First-principles data

r2SCAN+rVV10 gives Ca₂GaGeAs (space group P2₁/m, monoclinic) an abs. cross section per particle volume (small sphere in water, 400–700 nm) of 12 μm²/μm³ and an abs. cross section per particle volume (small sphere in water, 700–1350 nm) of 2.7 μm²/μm³.
r2SCAN meta-GGA gives Sr₂Ca₃Ag₂ (space group C2/m, monoclinic) an abs. cross section per particle volume (small sphere in water, 400–700 nm) of 70 μm²/μm³ and an abs. cross section per particle volume (small sphere in water, 700–1350 nm) of 5.7 μm²/μm³.